First-principles data

formula	system	method	remark	O 1s BE shift (initial state only) vs. mean O BE of the defect-free film [eV]	initial-state O 1s core-level binding energy shift relative to the same atom in the defect-free structure [eV]
a-InGaZnO4 cooled at a rate of 270 × 10¹² K/s	O atom (bonded to 2 Ga and 1 Zn; 3.70 Å from the defect) at an O vacancy holding one H (charge -1; as H on metal; the missing O was bonded to 2 In and 1 Zn; nearest metals In at 1.9 Å, In at 2.0 Å, In at 2.6 Å, Ga at 3.2 Å and Ga at 3.3 Å)	DFT (r2SCAN)	not checked against measurements; a learned potential made the glass; metals trap two of the electrons, and in HSE06 such forms are almost never as stable as charge +1; includes a lasting rearrangement of the glass; without the cell's charged background, about 0.2 eV higher per unit of positive charge; with the core hole its sign may differ	0.64	0.26